Calculated properties

Y adsorbed on free-standing single-layer 2H-MoTe2 by rev-vdW-DF2 (remark: such values missed their lab check) → double donor level (2+/+) above E_v -0.14 eV, double donor level (2+/+) below E_c 1.24 eV, CTL (+2/+1) w.r.t. vacuum -5.22 eV, donor level (+/0) above E_v 0.60 eV, donor level (+/0) below E_c 0.51 eV, CTL (+1/0) w.r.t. vacuum -4.48 eV
Cr substituting for Se in free-standing monolayer 2H-WSe2 by HSE06 (remark: such values missed their lab check) → donor level (+/0) above E_v 0.43 eV, donor level (+/0) below E_c 1.64 eV, CTL (+1/0) w.r.t. vacuum -5.04 eV, acceptor level (0/-) above E_v 1.39 eV, acceptor level (0/-) below E_c 0.69 eV, CTL (0/-1) w.r.t. vacuum -4.08 eV
ZnInGaO4 (indium gallium zinc oxide) [R3m], sodium substituting for gallium by HSE06 (remark: the host's gap may be too narrow) → acceptor level (0/-) above E_v 0.47 eV, acceptor level (0/-) below E_c 2.59 eV, double acceptor level (-/2-) above E_v 1.41 eV, double acceptor level (-/2-) below E_c 1.64 eV
ZrO2 [P42/nmc], interstitial Co by DD-RSH-CAM (remark: a lower state may be missing; less sure for a partly filled d or f shell; this method missed its lab check) → transition level (+/-) above E_v 6.07 eV, transition level (+/-) below E_c 0.60 eV
ferroelectric LiNbO3 [R3c], interstitial W by DD-RSH-CAM (remark: a lower state may be missing; spin-orbit coupling matters here, and is left out; less sure for a partly filled d or f shell; an unsure finite-size correction; the guest may have taken a host atom's site; this method missed its lab check) → transition level (6+/5+) above E_v 3.89 eV, transition level (6+/5+) below E_c 2.40 eV
excess Ru atom in non-crystalline HfAl2O5, cell average, taking the minimum-energy configuration from each cell by r²SCAN+rVV10 on r²SCAN geometries (remark: not checked against measurements; a learned potential made the glass) → transition level (4+/3+) above E_v 0.57 eV, triple donor level (3+/2+) above E_v 1.48 eV, transition level (2+/0) above E_v 2.79 eV, acceptor level (0/-) above E_v 3.47 eV
rhombohedral molybdenum disulfide, cobalt at an interstitial site by DD-RSH-CAM (remark: a lower state may be missing; less sure for a partly filled d or f shell; this method missed its lab check) → double donor level (2+/+) above E_v 0.92 eV, double donor level (2+/+) below E_c 0.46 eV
ordered Hf0.5Zr0.5O2 [P21], phosphorus substituting for oxygen, ordered alloy, lattice site 2a, coordination shell Zr ×2, Hf ×1, O ×1 at avg. 2.21 Å by HSE06 (remark: an unsure finite-size correction; the host's gap may be too narrow; not checked against measurements) → transition level (5+/3+) above E_v 2.66 eV, transition level (5+/3+) below E_c 3.08 eV
GeSi3 [P-4m2], Pd on Ge's site, an ordered alloy by r²SCAN with HSE06 band edges (remark: less sure for a partly filled d or f shell; this method missed its lab check) → donor level (+/0) above E_v 0.24 eV, donor level (+/0) below E_c 0.68 eV
alpha-gallium nitride, iron at an interstitial site by DD-RSH-CAM (remark: a lower state may be missing; less sure for a partly filled d or f shell; this method missed its lab check) → triple donor level (3+/2+) above E_v 0.74 eV, triple donor level (3+/2+) below E_c 2.90 eV, double donor level (2+/+) above E_v 2.70 eV, double donor level (2+/+) below E_c 0.93 eV
excess Sc atom in non-crystalline SiO2, cell average, taking the minimum-energy configuration from each cell by r²SCAN+rVV10 on r²SCAN geometries (remark: not checked against measurements; a learned potential made the glass) → triple donor level (3+/2+) above E_v 1.72 eV, double donor level (2+/+) above E_v 2.19 eV, donor level (+/0) above E_v 4.48 eV
rhombohedral YOF [R-3m], S on O's site by G₀W₀@r²SCAN + r²SCAN relaxation energies (remark: a charge may not be stable; the carriers may be the host's own; the host's gap may be too narrow; the carriers probably lie mostly on the host's atoms; not converged with the cell's size; not checked against measurements) → triple acceptor level (2-/3-) above E_v 7.21 eV
O_i in a-In-Ga-Zn-O (In:Ga:Zn = 2:1:3), site hosting a peroxo group at defect charge 0, one O having In neighbors at 2.09 and 2.19 Å, its partner In at 2.20 Å and Zn at 2.24 Å by HSE06 (remark: a learned potential made the glass; not checked against measurements, and a related check on crystals missed; one site in one model) → transition level (0/2-) above E_v 1.34 eV
cubic boron arsenide [F-43m], carbon substituting for boron by HSE06 (remark: this method missed its lab check) → donor level (+/0) above E_v 1.55 eV, donor level (+/0) below E_c 0.28 eV
β-silicon nitride [P63/m], mercury substituting for silicon, minimum-energy configuration at every charge state by r2SCAN (remark: not checked against measurements) → acceptor level (0/-) above E_v 0.43 eV, rate of change with pressure of E_T − E_V for the (0/-1) level 0 meV/GPa, pressure derivative of the (0/-1) level depth below the conduction-band minimum 15 meV/GPa
Ge on S's site in free-standing monolayer 1T-SnS2 by r²SCAN+rVV10 (remark: such values missed their lab check) → double acceptor level (-/2-) above E_v 2.33 eV, double acceptor level (-/2-) below E_c -0.38 eV, CTL (-1/-2) w.r.t. vacuum -4.78 eV
zinc-blende GaSb [F-43m], Hf on Ga's site by DD-RSH-CAM (remark: an unsure finite-size correction; spin-orbit coupling matters here, and is left out; less sure for a partly filled d or f shell; a charge may not be stable; this method missed its lab check) → donor level (+/0) above E_v 0.55 eV, donor level (+/0) below E_c 0.47 eV, acceptor level (0/-) above E_v 0.78 eV, acceptor level (0/-) below E_c 0.23 eV
extra O atom on the surface of free-standing puckered monolayer SnS by r²SCAN+rVV10 with spin–orbit coupling (remark: an unsure charge correction; such values missed their lab check) → transition level (2+/0) above E_v -0.18 eV, transition level (2+/0) below E_c 1.96 eV, CTL (+2/0) w.r.t. vacuum -5.14 eV, transition level (0/2-) above E_v 1.35 eV, transition level (0/2-) below E_c 0.44 eV, CTL (0/-2) w.r.t. vacuum -3.61 eV
2H-tungsten disulfide, ruthenium at an interstitial site by r²SCAN+rVV10 with HSE06 band edges (remark: a lower state may be missing; less sure for a partly filled d or f shell) → acceptor level (0/-) above E_v 0.83 eV, acceptor level (0/-) below E_c 0.75 eV
Se on Zr's site in free-standing monolayer 1T-ZrSe2 by dielectric-dependent range-separated hybrid r²SCAN (remark: one charge is never the lowest in HSE06 (negative U); such values missed their lab check) → acceptor level (0/-) above E_v 1.68 eV, acceptor level (0/-) below E_c 0.15 eV, CTL (0/-1) w.r.t. vacuum -4.82 eV, double acceptor level (-/2-) above E_v 1.41 eV, double acceptor level (-/2-) below E_c 0.41 eV, CTL (-1/-2) w.r.t. vacuum -5.08 eV
YAl3N4 [Cm], interstitial O, an ordered alloy by HSE06 (remark: a lower state may be missing; the host's gap may be too narrow; this method missed its lab check) → transition level (0/2-) above E_v 2.26 eV, transition level (0/2-) below E_c 1.48 eV
Ti on Hf's site in free-standing monolayer 1T-HfSe2 by rev-vdW-DF2 (remark: such values missed their lab check) → acceptor level (0/-) above E_v 0.63 eV, acceptor level (0/-) below E_c -0.07 eV, CTL (0/-1) w.r.t. vacuum -5.06 eV
bixbyite dysprosium oxide, silicon at an interstitial site by HSE06 (remark: a lower state may be missing; the host's gap may be too narrow; this method missed its lab check; 4f levels left out) → transition level (4+/2+) above E_v 3.36 eV, transition level (4+/2+) below E_c 2.11 eV, transition level (2+/0) above E_v 4.27 eV, transition level (2+/0) below E_c 1.20 eV
β-gallium oxide [C2/m], potassium at an interstitial site by DD-RSH-CAM + a hydrogenic model with r²SCAN's band mass (remark: a lower state may be missing; the host's gap may be too wide; this method missed its lab check) → donor level (+/0) above E_v 5.71 eV, donor level (+/0) below E_c 0.03 eV
alpha-alumina [R-3c], manganese at an interstitial site by HSE06 (remark: a lower state may be missing; less sure for a partly filled d or f shell; the host's gap may be too narrow; this method missed its lab check) → transition level (+/2-) above E_v 7.45 eV, transition level (+/2-) below E_c 0.66 eV
zinc blende Si0.5Ge0.5 [F-43m], silicon monovacancy adjacent to carbon substituting for silicon, ordered alloy, total magnetic moment 1 μB for q = +1 and 0 μB for q = 0 by DD-r²SCAN (remark: the same atoms are lower as another defect; the spin is unsure; may be a broken-symmetry spin state) → donor level (+/0) above E_v 0.07 eV, donor level (+/0) below E_c 1.03 eV
added Ru atom in a-SiCN:H (H content 39 at.%), cell average, taking the minimum-energy configuration from each cell by r²SCAN+rVV10 on r²SCAN geometries (remark: not checked against measurements; the glass is a bond-switching model) → double donor level (2+/+) above E_v 0.56 eV, donor level (+/0) above E_v 0.94 eV, acceptor level (0/-) above E_v 2.67 eV
extra Mo atom in hydrogenated amorphous silicon carbide (SiC:H) with 42% H, cell average, taking the minimum-energy configuration from each cell by r2SCAN (remark: not checked against measurements; the glass is a bond-switching model; inside a band) → double donor level (2+/+) above E_v -0.01 eV
ordered Sc0.125Al0.875N [Cm], tin substituting for aluminum, ordered alloy, Wyckoff position 2a, coordinated by 4 N at an average distance of 1.91 Å by DD-RSH-CAM (remark: this method missed its lab check) → transition level (+/-) above E_v 4.75 eV, transition level (+/-) below E_c 1.26 eV
monoclinic hafnium oxide, nitrogen at an interstitial site by G₀W₀@r²SCAN + r²SCAN relaxation energies (remark: a lower state may be missing; a charge may not be stable; the host's gap may be too narrow; not converged with the cell's size; not checked against measurements) → acceptor level (0/-) above E_v 2.61 eV
S-for-Ge substitution in suspended single-layer GeS with puckered (phosphorene-like) structure by rev-vdW-DF2 (remark: the same atoms are lower as another defect; such values missed their lab check) → donor level (+/0) above E_v -0.23 eV, donor level (+/0) below E_c 1.88 eV, CTL (+1/0) w.r.t. vacuum -5.38 eV
zinc blende indium phosphide, copper substituting for indium, minimum-energy configuration at every charge state by HSE06 → double acceptor level (-/2-) above E_v 0.67 eV, rate of change with pressure of E_T − E_V for the (-1/-2) level 5 meV/GPa, pressure derivative of the (-1/-2) level depth below the conduction-band minimum 84 meV/GPa